Computed values

According to DFT (PBEsol), Zn2Ga2O5 (R3m) has a volume of 10.9 Å³/atom.